Calculated properties

When In on Si's site near the interface of SiO2 on Si(001) (3.6 Å deep in Si, measured from interface 1) is calculated with TASK (remark: one site in one model; shallow levels aren't counted), the charge state of lowest formation energy with E_F at the silicon valence band edge is 0.00 e and the stable charge state with the Fermi level at the conduction band minimum of Si is -1 e. When a vacant O site near the interface of the HfO₂/SiO₂ stack on the (110) face of Si (within the amorphous HfO₂ layer, at a distance of 0.9 Å from its first boundary with SiO₂ (interface 2), site with 3 nearest-neighbor Hf) is calculated with r2SCAN meta-GGA (remark: one site in one model; shallow levels aren't counted; a lower structure may be missing), the charge state of lowest formation energy with E_F at the silicon valence band edge is 2 e and the stable charge state with the Fermi level at the conduction band minimum of Si is 0.00 e.